Relaxed structures from a DFT study of these cases:
- bis(ethylcyclopentadienyl)ruthenium adsorbed on a full inhibitor layer of butyltrihydroxysilane (bound by Si(nBu)(OH)3 → SiC4H11O3* + ½ H2; 5.1 per nm²) on bare Ru(0001)
- the reaction Ru(EtCp)2 → C14H17Ru* + H* (by C-H scission; Ru(EtCp)2 = bis(ethylcyclopentadienyl)ruthenium) at a full inhibitor layer of butyltrihydroxysilane (bound by Si(nBu)(OH)3 → SiC4H11O3* + ½ H2; 5.1 per nm²) on bare Ru(0001)
- the reaction [C4H11O3Si]H* + Ru(EtCp)2 → [C4H11O3Si]Ru(EtCp)* + EtCpH (Ru(EtCp)2 = bis(ethylcyclopentadienyl)ruthenium) at a full inhibitor layer of butyltrihydroxysilane (bound by Si(nBu)(OH)3 → SiC4H11O3* + ½ H2; 5.1 per nm²) on bare Ru(0001)
- bis(ethylcyclopentadienyl)ruthenium adsorbed on a full inhibitor layer of butyltrihydroxysilane (bound by Si(nBu)(OH)3 → SiC4H11O3* + ½ H2; 5.1 per nm²), less one molecule per cell, on bare Ru(0001)
- the reaction Ru(EtCp)2 → C14H17Ru* + H* (by C-H scission; Ru(EtCp)2 = bis(ethylcyclopentadienyl)ruthenium) at a full inhibitor layer of butyltrihydroxysilane (bound by Si(nBu)(OH)3 → SiC4H11O3* + ½ H2; 5.1 per nm²), less one molecule per cell, on bare Ru(0001)
- the reaction [C4H9O3Si]H* + Ru(EtCp)2 → [C4H9O3Si]Ru(EtCp)* + EtCpH (Ru(EtCp)2 = bis(ethylcyclopentadienyl)ruthenium) at a full inhibitor layer of butyltrihydroxysilane (bound by Si(nBu)(OH)3 → SiC4H11O3* + ½ H2; 5.1 per nm²), less one molecule per cell, on bare Ru(0001)

They can include metastable forms and reference structures, such as a clean host or a free molecule. Learned potentials proposed many of the starting structures, and made any amorphous part.

A slab (C42H95O21Ru101Si7), relaxed in r2SCAN+rVV10 with the first 50 atoms held:
266
Lattice="13.485 0 0 -6.7425 11.6784 0 0 0 35" pbc="T T F"
Ru 0 1.557 6
Ru 2.697 1.557 6
Ru 5.394 1.557 6
Ru 8.091 1.557 6
Ru 10.788 1.557 6
Ru -1.349 3.893 6
Ru 1.348 3.893 6
Ru 4.045 3.893 6
Ru 6.742 3.893 6
Ru 9.439 3.893 6
Ru -2.697 6.229 6
Ru 0 6.229 6
Ru 2.697 6.229 6
Ru 5.394 6.229 6
Ru 8.091 6.229 6
Ru -4.046 8.564 6
Ru -1.349 8.564 6
Ru 1.348 8.564 6
Ru 4.045 8.564 6
Ru 6.742 8.564 6
Ru -5.394 10.9 6
Ru -2.697 10.9 6
Ru 0 10.9 6
Ru 2.697 10.9 6
Ru 5.394 10.9 6
Ru 1.348 0.779 8.126
Ru 4.045 0.779 8.126
Ru 6.742 0.779 8.126
Ru 9.439 0.779 8.126
Ru 12.136 0.779 8.126
Ru 0 3.114 8.126
Ru 2.697 3.114 8.126
Ru 5.394 3.114 8.126
Ru 8.091 3.114 8.126
Ru 10.788 3.114 8.126
Ru -1.349 5.45 8.126
Ru 1.348 5.45 8.126
Ru 4.045 5.45 8.126
Ru 6.742 5.45 8.126
Ru 9.439 5.45 8.126
Ru -2.697 7.786 8.126
Ru 0 7.786 8.126
Ru 2.697 7.786 8.126
Ru 5.394 7.786 8.126
Ru 8.091 7.786 8.126
Ru -4.046 10.121 8.126
Ru -1.349 10.121 8.126
Ru 1.348 10.121 8.126
Ru 4.045 10.121 8.126
Ru 6.742 10.121 8.126
Ru 2.685 1.542 10.246
Ru 10.793 1.561 10.243
Ru 4.04 3.892 10.242
Ru 2.696 6.236 10.248
Ru 5.394 6.23 10.228
Ru 0.015 1.551 10.265
Ru 5.398 1.559 10.258
Ru 8.088 1.562 10.259
Ru -1.343 3.896 10.257
Ru 1.345 3.878 10.254
Ru 6.739 3.889 10.259
Ru 9.439 3.897 10.259
Ru -2.695 6.222 10.25
Ru 0.002 6.226 10.26
Ru 8.087 6.235 10.258
Ru -4.048 8.562 10.265
Ru -1.334 8.561 10.259
Ru 1.353 8.563 10.269
Ru 4.046 8.569 10.257
Ru 6.746 8.568 10.262
Ru -5.387 10.902 10.276
Ru -2.694 10.894 10.261
Ru 0.006 10.905 10.261
Ru 2.701 10.895 10.253
Ru 5.397 10.904 10.258
Ru 4.028 5.431 12.238
Ru 4.052 0.788 12.283
Ru 6.755 0.797 12.302
Ru 9.45 0.788 12.266
Ru 12.147 0.789 12.261
Ru -0.011 3.114 12.322
Ru 2.708 3.115 12.259
Ru 5.348 3.128 12.294
Ru 8.094 3.127 12.294
Ru 10.793 3.106 12.28
Ru 1.384 5.417 12.279
Ru 6.703 5.436 12.281
Ru -1.356 5.457 12.289
Ru 9.42 5.47 12.292
Ru -2.678 7.774 12.265
Ru 0.032 7.766 12.312
Ru 2.717 7.772 12.304
Ru 5.389 7.756 12.279
Ru 8.069 7.79 12.306
Ru -3.976 10.082 12.343
Ru -1.316 10.111 12.29
Ru 1.357 10.122 12.291
Ru 4.042 10.137 12.303
Ru 6.687 10.12 12.341
Ru 1.371 0.842 12.419
H -5.361 10.951 13.151
O 4.3 0.676 14.41
O 9.461 0.83 14.442
O 10.734 3.065 14.424
O -1.48 5.55 14.434
O -2.56 7.678 14.402
O 2.897 7.664 14.423
O -1.236 10.123 14.45
O 5.132 3.21 14.461
H 5.843 4.424 14.548
H 2.55 4.814 14.457
O 6.53 5.215 14.452
O 5.328 7.638 14.458
O 7.987 7.917 14.485
O 6.428 10.031 14.539
O 1.384 10.206 14.475
O 4.013 10.238 14.451
H -2.006 11.434 14.483
O 6.783 1.056 14.633
C 1.33 1.152 14.598
H 9.359 3.173 14.614
O 8.305 3.262 14.635
O -0.2 3.364 14.585
O 1.682 5.25 14.582
O 9.174 5.681 14.551
H -2.17 6.728 14.592
H 8.908 6.653 14.62
H 4.308 7.743 14.626
H -4.523 9.1 14.619
O -3.807 9.815 14.56
H 5.42 10.269 14.607
H 0.254 1.307 14.678
H 10.17 1.487 14.658
H 7.565 1.635 14.739
H 1.798 2.14 14.718
H -0.386 6.642 14.737
H 0.425 10.307 14.718
H 0.561 3.955 14.755
O 0.267 7.403 14.761
Si 5.34 1.755 15.097
Si -1.633 4.056 15.052
Si 7.937 4.78 15.148
Si 6.589 8.472 15.082
Si -2.37 9.158 15.067
Si 2.73 10.957 15.064
Si 1.764 6.846 15.173
H -5.41 10.992 15.748
C 1.72 0.323 15.827
H 2.795 0.251 15.936
C 5.022 1.723 16.934
C -1.892 4.172 16.885
H 5.777 5.855 16.901
C 6.656 8.525 16.942
C -2.173 9.001 16.9
C 2.637 11.177 16.906
C 1.087 0.954 17.034
H 9.724 3.07 16.967
C 7.771 5.009 16.984
H 2.681 5.667 17.029
C 2.109 6.605 16.988
H -3.396 7.219 17.014
H -1.168 8.58 17.042
H 8.958 0.501 17.06
H 4.143 1.086 17.092
H -2.296 5.171 17.1
H 4.658 2.725 17.186
H 8.312 5.929 17.232
H 4.615 9.225 17.244
H 7.249 9.42 17.175
H 5.821 4.156 17.254
H 2.803 7.373 17.338
H 7.258 7.688 17.309
H 0.801 10.088 17.251
H 3.653 11.23 17.319
H 6.094 11.273 17.3
H 11.123 2.121 17.359
H -0.922 4.124 17.39
H -2.147 10.001 17.352
H 2.293 2.785 17.509
C 10.681 3.11 17.497
H 8.284 4.217 17.532
C 6.325 5.099 17.473
H 0.139 5.86 17.506
C -0.125 0.483 17.62
C -3.207 8.123 17.608
H -4.161 8.656 17.648
H 2.244 9.175 17.618
H 7.083 1.662 17.668
C 1.43 2.167 17.717
H 4.896 7.575 17.729
C 5.347 8.571 17.733
C 1.802 10.171 17.695
C 0.915 6.5 17.939
H 6.158 0.21 17.969
C 6.087 1.303 17.956
H 0.455 7.486 18.056
C -0.537 1.384 18.645
C 0.422 2.444 18.698
H -1.866 7.081 18.893
C 10.44 3.383 18.975
C 6.202 5.383 18.965
H 4.123 5.975 18.975
C -2.759 7.703 19.006
H 10.039 4.393 19.079
Ru 1.353 0.588 19.243
H 8.522 2.408 19.158
H 4.363 4.251 19.195
H 1.776 4.97 19.166
H 9.224 6.15 19.206
H 6.57 6.392 19.18
C 5.567 9.038 19.174
H 5.711 10.122 19.17
C 1.672 10.568 19.158
H 1.248 11.57 19.2
H 12.072 1.279 19.265
C 5.702 1.843 19.34
C 1.305 5.949 19.308
H 4.611 1.835 19.384
H 5.99 2.894 19.378
H 0.398 3.289 19.37
C 4.767 5.234 19.448
H -4.749 9.448 19.446
H -2.671 11.158 19.371
H 11.403 3.399 19.495
H 6.865 4.707 19.518
H 6.518 8.628 19.531
H 9.877 1.372 19.578
C 9.501 2.397 19.643
H -2.442 8.588 19.568
H -0.185 9.526 19.556
H 2.673 10.653 19.596
H 2.084 6.585 19.743
H 3.477 8.727 19.674
H -0.683 5.259 19.848
C -3.81 6.942 19.803
H 1.255 8.609 19.99
C 0.823 9.611 19.977
C -4.664 10.361 20.005
C -3.571 11.276 19.955
H 8.863 7.59 20.137
C 4.458 8.65 20.145
C 0.141 5.831 20.282
H 4.677 5.359 20.53
H -0.254 6.814 20.549
H 4.572 7.623 20.487
H 5.969 0.086 20.595
C 6.247 1.141 20.576
H 7.333 1.203 20.65
H 9.35 2.633 20.699
H -3.376 6.481 20.694
C 2.855 0.691 20.821
C -5.642 10.884 20.904
H 3.47 1.552 21.028
H 4.447 9.293 21.029
H 0.724 9.943 21.012
H 0.445 5.333 21.206
H 6.902 10.417 21.153
C 1.574 0.456 21.411
H -0.858 1.957 21.394
H 5.838 1.601 21.479
H 12.414 0.462 22.303
C -0.591 1.443 22.318
C 0.924 1.321 22.445
H 1.378 2.315 22.403
H -1.007 2.004 23.156
H 1.17 0.916 23.435

A slab (C42H95O21Ru101Si7), relaxed in r2SCAN+rVV10 with the first 50 atoms held:
266
Lattice="13.485 0 0 -6.7425 11.6784 0 0 0 35" pbc="T T F"
Ru 0 1.557 6
Ru 2.697 1.557 6
Ru 5.394 1.557 6
Ru 8.091 1.557 6
Ru 10.788 1.557 6
Ru -1.349 3.893 6
Ru 1.348 3.893 6
Ru 4.045 3.893 6
Ru 6.742 3.893 6
Ru 9.439 3.893 6
Ru -2.697 6.229 6
Ru 0 6.229 6
Ru 2.697 6.229 6
Ru 5.394 6.229 6
Ru 8.091 6.229 6
Ru -4.046 8.564 6
Ru -1.349 8.564 6
Ru 1.348 8.564 6
Ru 4.045 8.564 6
Ru 6.742 8.564 6
Ru -5.394 10.9 6
Ru -2.697 10.9 6
Ru 0 10.9 6
Ru 2.697 10.9 6
Ru 5.394 10.9 6
Ru 1.348 0.779 8.126
Ru 4.045 0.779 8.126
Ru 6.742 0.779 8.126
Ru 9.439 0.779 8.126
Ru 12.136 0.779 8.126
Ru 0 3.114 8.126
Ru 2.697 3.114 8.126
Ru 5.394 3.114 8.126
Ru 8.091 3.114 8.126
Ru 10.788 3.114 8.126
Ru -1.349 5.45 8.126
Ru 1.348 5.45 8.126
Ru 4.045 5.45 8.126
Ru 6.742 5.45 8.126
Ru 9.439 5.45 8.126
Ru -2.697 7.786 8.126
Ru 0 7.786 8.126
Ru 2.697 7.786 8.126
Ru 5.394 7.786 8.126
Ru 8.091 7.786 8.126
Ru -4.046 10.121 8.126
Ru -1.349 10.121 8.126
Ru 1.348 10.121 8.126
Ru 4.045 10.121 8.126
Ru 6.742 10.121 8.126
Ru -0.002 1.543 10.243
Ru 2.7 1.542 10.243
Ru 1.349 3.889 10.243
Ru 5.39 6.233 10.239
Ru 5.395 1.562 10.255
Ru 8.095 1.569 10.255
Ru 10.793 1.57 10.251
Ru -1.345 3.898 10.278
Ru 4.045 3.895 10.252
Ru 6.744 3.888 10.26
Ru 9.449 3.897 10.274
Ru -2.692 6.221 10.261
Ru 0.001 6.221 10.28
Ru 2.689 6.23 10.252
Ru 8.089 6.237 10.262
Ru -4.049 8.563 10.265
Ru -1.335 8.562 10.26
Ru 1.351 8.561 10.263
Ru 4.043 8.571 10.253
Ru 6.744 8.568 10.261
Ru -5.389 10.887 10.253
Ru -2.697 10.896 10.267
Ru 0.002 10.903 10.252
Ru 2.702 10.901 10.251
Ru 5.394 10.904 10.253
Ru 4.03 5.447 12.248
Ru 4.066 0.785 12.294
Ru 6.761 0.796 12.277
Ru 9.456 0.798 12.272
Ru 12.142 0.795 12.26
Ru 1.352 0.881 12.324
Ru 0.003 3.07 12.282
Ru 2.706 3.085 12.27
Ru 5.362 3.124 12.299
Ru 8.106 3.13 12.301
Ru 10.823 3.112 12.336
Ru -1.359 5.45 12.323
Ru 1.369 5.404 12.306
Ru 6.702 5.439 12.272
Ru 9.418 5.478 12.3
Ru -2.688 7.789 12.267
Ru 0.03 7.77 12.317
Ru 2.711 7.767 12.295
Ru 5.385 7.769 12.276
Ru 8.065 7.803 12.313
Ru -3.997 10.101 12.346
Ru -1.326 10.116 12.292
Ru 1.352 10.124 12.273
Ru 4.038 10.14 12.301
Ru 6.69 10.136 12.341
H -5.376 11.025 13.149
C 1.455 1.87 14.222
H 0.561 2.521 14.323
H 2.325 2.577 14.346
O 6.493 5.222 14.406
O 2.866 7.618 14.4
O -2.631 7.727 14.398
O 5.308 7.66 14.445
O 1.351 10.197 14.422
O 4.323 0.711 14.469
O 9.453 0.835 14.479
O 6.844 1.008 14.498
O 10.796 3.124 14.55
O 5.197 3.187 14.502
H 5.825 4.401 14.531
O 1.595 5.285 14.516
O -1.545 5.612 14.473
O 7.962 7.951 14.519
O -1.272 10.137 14.46
O 6.415 10.061 14.546
O 3.988 10.232 14.456
H -2.016 11.452 14.52
O 9.126 5.716 14.553
H 8.851 6.69 14.625
H -2.227 6.766 14.584
H 4.288 7.728 14.616
O -3.868 9.905 14.612
H 5.41 10.296 14.605
H 7.673 1.501 14.653
H 10.174 1.47 14.706
H 9.365 3.204 14.662
O 8.314 3.282 14.65
H -0.459 6.773 14.697
O 0.212 7.514 14.662
H -4.583 9.193 14.661
H 0.39 10.268 14.681
H 0.937 4.676 14.943
Si 2.686 10.933 15.044
Si 5.465 1.728 15.094
Si 7.89 4.798 15.124
Si 1.673 6.843 15.111
Si 6.557 8.5 15.092
Si -2.434 9.199 15.07
H 0.688 0.167 15.328
Si -1.853 4.276 15.342
H 2.414 0.38 15.445
C 1.471 0.915 15.454
O -0.29 3.847 15.677
H -0.116 3.1 16.266
C 1.259 1.617 16.764
C 5.438 1.46 16.936
H 3.005 2.997 16.939
C 7.605 5.059 16.936
H 5.596 5.83 16.851
C -2.275 9.018 16.902
H 4.381 9.137 16.948
C 2.497 11.026 16.888
H 5.208 0.387 17.017
C -2.593 4.566 17.032
H 10.073 5.284 17.032
C 1.937 6.748 16.956
H -3.752 7.441 16.985
C 6.462 8.574 16.956
H 5.647 4.112 17.077
H 2.698 5.965 17.084
H -1.345 8.461 17.063
H 1.195 9.292 17.069
H 0.357 10.809 17.147
H 9.21 0.408 17.167
H 9.557 2.864 17.242
H 8.022 6.047 17.163
H 4.655 7.456 17.237
H 6.896 9.544 17.237
H 4.534 1.934 17.328
C 2.065 2.649 17.338
H 2.431 7.677 17.263
H 12.724 0.869 17.367
C 6.14 5.042 17.377
H 7.095 7.814 17.421
H -2.107 10 17.357
H 3.402 10.64 17.355
H 11.227 2.482 17.496
H 8.185 4.362 17.544
C 5.034 8.448 17.489
C 1.274 10.306 17.472
C 0.055 1.556 17.551
H -1.797 5.028 17.63
C -3.443 8.305 17.587
H -4.307 8.976 17.609
H 7.057 2.734 17.682
C 10.476 3.25 17.7
H 0.345 5.476 17.665
H -0.044 7.178 17.723
H 7.391 1.031 17.784
C 6.598 1.77 17.896
C 0.764 6.46 17.896
C 1.358 3.25 18.422
C 0.103 2.585 18.555
C 6.024 5.219 18.884
H 4.029 6.024 18.947
H -2.241 7.156 18.918
Ru 1.648 1.194 18.978
H 1.71 4.061 19.036
C -3.098 7.833 18.995
C 4.896 8.661 18.996
C 1.33 10.249 18.995
H 4.085 4.27 19.093
H 5.971 10.552 19.053
H 4.224 10.726 19.128
H -2.814 11.015 19.129
C 10.294 3.345 19.214
H 6.501 6.162 19.168
H 8.956 6.216 19.176
C 6.054 1.761 19.321
H -0.659 2.818 19.279
H 3.919 8.288 19.325
H -0.276 8.814 19.256
H 2.161 9.598 19.288
H -5.277 9.955 19.313
H 9.592 1.31 19.42
H 5.276 2.528 19.369
H 9.353 3.859 19.442
H 6.607 4.435 19.377
C 4.591 5.197 19.38
C 1.176 6.51 19.367
C 5.059 10.103 19.449
H 1.591 11.241 19.376
H 5.533 0.813 19.466
H 2.058 5.882 19.509
H 5.638 8.038 19.507
H -0.767 10.485 19.458
H 11.078 3.986 19.632
H 1.509 7.523 19.613
H -2.761 8.686 19.592
C 0.042 9.779 19.649
C 9.253 7.118 19.713
C -3.626 11.41 19.718
H 11.302 1.501 19.763
H 8.369 7.756 19.803
C -4.932 10.848 19.81
C 10.324 1.976 19.88
H -0.273 5.072 20.096
H 7.661 2.838 20.326
C 0.092 6.073 20.343
H -0.765 6.748 20.326
C 3.148 0.903 20.536
C 7.029 1.959 20.469
H 4.53 5.289 20.468
H 5.099 10.163 20.539
H 7.686 1.1 20.598
C 1.038 0 20.68
H 3.985 1.561 20.694
H 9.547 6.819 20.722
H 0.148 9.682 20.732
H 10.1 2.029 20.947
H 6.747 11.536 20.952
C 1.859 1.082 21.125
H 6.489 2.096 21.41
H 0.469 6.046 21.367
H 1.986 3.085 21.818
H 0.397 2.36 21.98
C 1.467 2.159 22.084
C 1.787 1.783 23.533
H 2.857 1.611 23.662
H 1.267 0.867 23.82
H 1.484 2.575 24.219

A slab (C28H77O21Ru100Si7), relaxed in r2SCAN+rVV10 with the first 50 atoms held:
233
Lattice="13.485 0 0 -6.7425 11.6784 0 0 0 30" pbc="T T F"
Ru 0 1.557 6
Ru 2.697 1.557 6
Ru 5.394 1.557 6
Ru 8.091 1.557 6
Ru 10.788 1.557 6
Ru -1.349 3.893 6
Ru 1.348 3.893 6
Ru 4.045 3.893 6
Ru 6.742 3.893 6
Ru 9.439 3.893 6
Ru -2.697 6.229 6
Ru 0 6.229 6
Ru 2.697 6.229 6
Ru 5.394 6.229 6
Ru 8.091 6.229 6
Ru -4.046 8.564 6
Ru -1.349 8.564 6
Ru 1.348 8.564 6
Ru 4.045 8.564 6
Ru 6.742 8.564 6
Ru -5.394 10.9 6
Ru -2.697 10.9 6
Ru 0 10.9 6
Ru 2.697 10.9 6
Ru 5.394 10.9 6
Ru 1.348 0.779 8.126
Ru 4.045 0.779 8.126
Ru 6.742 0.779 8.126
Ru 9.439 0.779 8.126
Ru 12.136 0.779 8.126
Ru 0 3.114 8.126
Ru 2.697 3.114 8.126
Ru 5.394 3.114 8.126
Ru 8.091 3.114 8.126
Ru 10.788 3.114 8.126
Ru -1.349 5.45 8.126
Ru 1.348 5.45 8.126
Ru 4.045 5.45 8.126
Ru 6.742 5.45 8.126
Ru 9.439 5.45 8.126
Ru -2.697 7.786 8.126
Ru 0 7.786 8.126
Ru 2.697 7.786 8.126
Ru 5.394 7.786 8.126
Ru 8.091 7.786 8.126
Ru -4.046 10.121 8.126
Ru -1.349 10.121 8.126
Ru 1.348 10.121 8.126
Ru 4.045 10.121 8.126
Ru 6.742 10.121 8.126
Ru 2.694 1.552 10.245
Ru 10.793 1.561 10.248
Ru 1.348 3.885 10.241
Ru 4.047 3.892 10.231
Ru 2.692 6.234 10.246
Ru 5.394 6.229 10.24
Ru 0.003 1.551 10.252
Ru 5.393 1.557 10.261
Ru 8.087 1.563 10.262
Ru -1.346 3.898 10.253
Ru 6.743 3.888 10.26
Ru 9.446 3.896 10.268
Ru -2.691 6.218 10.263
Ru -0.002 6.222 10.277
Ru 8.091 6.235 10.264
Ru -4.046 8.565 10.268
Ru -1.335 8.562 10.27
Ru 1.35 8.561 10.267
Ru 4.046 8.573 10.257
Ru 6.748 8.569 10.257
Ru -5.384 10.897 10.261
Ru -2.695 10.894 10.269
Ru 0.001 10.905 10.264
Ru 2.703 10.898 10.257
Ru 5.394 10.9 10.258
Ru 4.027 5.436 12.24
Ru 1.323 0.809 12.284
Ru 4.024 0.789 12.29
Ru 6.743 0.798 12.306
Ru 9.447 0.792 12.272
Ru 12.18 0.8 12.266
Ru 0.031 3.062 12.272
Ru 2.673 3.092 12.259
Ru 5.347 3.123 12.295
Ru 8.103 3.124 12.299
Ru 10.826 3.098 12.316
Ru -1.344 5.428 12.329
Ru 1.373 5.394 12.286
Ru 6.707 5.436 12.282
Ru 9.425 5.47 12.305
Ru -2.677 7.772 12.277
Ru 0.031 7.764 12.325
Ru 2.717 7.769 12.295
Ru 5.389 7.767 12.275
Ru 8.071 7.806 12.307
Ru -4.033 10.124 12.329
Ru -1.326 10.117 12.303
Ru 1.354 10.121 12.284
Ru 4.046 10.138 12.314
Ru 6.742 10.161 12.317
O 4.181 0.718 14.447
O 6.52 5.214 14.449
O 2.899 7.59 14.39
O -2.583 7.694 14.424
O 5.335 7.692 14.437
O -1.283 10.147 14.449
O 1.37 10.206 14.439
O 9.444 0.83 14.451
O 10.787 3.049 14.483
O 5.111 3.224 14.453
O 1.673 5.219 14.463
O -1.438 5.487 14.503
O 7.988 7.932 14.475
O 6.513 10.091 14.529
O 4.023 10.246 14.46
H -2.144 11.478 14.517
O 6.717 1.057 14.637
H 9.376 3.167 14.621
O 8.324 3.256 14.6
H 5.824 4.428 14.55
O 9.151 5.697 14.554
H 8.865 6.668 14.622
H -2.197 6.776 14.649
H 4.315 7.745 14.617
H -4.57 9.166 14.639
O -3.864 9.886 14.603
H 5.535 10.361 14.6
H 10.164 1.477 14.663
H 7.504 1.631 14.745
H -0.397 6.674 14.725
O 0.265 7.427 14.708
H 0.418 10.301 14.705
H 0.014 2.525 14.785
H 1.067 4.526 14.826
Si 2.718 10.948 15.049
Si 5.276 1.771 15.105
Si 7.93 4.764 15.132
Si 1.742 6.763 15.105
Si 6.601 8.516 15.065
Si -2.42 9.194 15.077
Si -1.647 4.048 15.235
O -0.129 3.344 15.298
C 4.967 1.669 16.946
H 10.305 4.827 16.946
C 2.07 6.534 16.922
C 6.628 8.541 16.923
C -2.195 9.04 16.909
C 2.528 11.079 16.893
C -2.233 4.28 16.989
C 7.755 4.884 16.974
H 2.944 5.868 16.959
H 5.855 5.91 17.02
H -1.179 8.648 17.048
H 1.507 9.16 17.021
H 9 0.438 17.126
H 4.331 0.78 17.059
H 5.705 4.185 17.136
H -3.242 7.165 17.138
H 10.412 2.294 17.214
H 4.307 2.509 17.199
H 4.657 9.383 17.171
H 7.218 9.428 17.181
H 0.64 4.961 17.296
H 8.339 5.746 17.317
H 7.197 7.683 17.295
H 0.473 10.529 17.25
H 8.228 4.013 17.439
H 2.399 7.472 17.379
H 4.731 7.662 17.423
H -2.187 10.042 17.356
H 3.494 10.919 17.381
H -1.547 4.938 17.53
C 6.315 5.028 17.475
H -4.207 8.575 17.521
C 1.471 10.145 17.493
C -3.205 8.148 17.627
C 5.269 8.594 17.618
C 0.931 5.922 17.737
H 0.043 6.567 17.677
H 6.721 0.7 17.752
H 12.032 2.459 17.848
C 11.068 2.976 17.771
H 6.779 2.44 17.874
C 6.107 1.58 17.962
C 6.251 5.128 18.993
C 1.618 9.997 19.002
H 9.477 3.578 19.095
H 4.352 6.162 19.147
C -2.898 7.956 19.107
C 5.373 8.824 19.127
H 6.842 10.432 19.114
H 5.167 10.981 19.077
C 10.494 3.177 19.173
H 4.224 4.41 19.183
H 2.162 5.034 19.244
C 1.294 5.695 19.2
H -1.903 7.511 19.206
H 0.173 8.403 19.24
H 2.508 9.392 19.208
H 6.851 5.985 19.318
C 5.581 1.501 19.393
H 6.733 4.246 19.429
H 9.521 6.091 19.375
H 1.825 10.98 19.437
H 4.941 0.614 19.484
H 9.912 1.113 19.484
C 4.832 5.254 19.516
H -0.481 10.011 19.523
C 5.839 10.227 19.494
H 4.925 2.36 19.573
H -0.125 4.114 19.599
H 1.612 6.644 19.646
H 6.056 8.082 19.555
H 4.399 8.637 19.591
H -2.837 8.937 19.592
H 11.075 3.943 19.693
H 8.565 7.528 19.749
C 0.4 9.382 19.669
C -3.922 7.088 19.82
C 10.481 1.895 19.992
C 0.159 5.087 20.009
H -0.73 5.723 19.992
H 11.495 1.517 20.14
H 7.276 0.56 20.368
H 7.347 2.317 20.356
C 6.672 1.463 20.453
H 4.798 5.279 20.608
H 5.864 10.368 20.576
H 0.546 9.25 20.743
H -3.685 6.967 20.879
H 10.033 2.044 20.976
H 0.439 4.938 21.054
H 6.251 1.485 21.46
